Formula; Symmetry; System; Theory; Result
Mn2FePt2Ni7; Cmmm; -; r2SCAN; "length of lattice vector a 5.154 angstrom; unit-cell parameter b 15.50 angstrom; cell length c 3.611 angstrom"
Zr2IrP; P-1; Nb_{Zr} (next to 3 Ir and 4 P), 1 in 16; r2SCAN; "length of lattice vector a 3.805 angstrom; unit-cell parameter b 5.306 angstrom; cell length c 7.580 angstrom; average distance from the impurity site to the 7 nearest atoms 2.779 angstrom; relative change in volume per atom -0.839 %"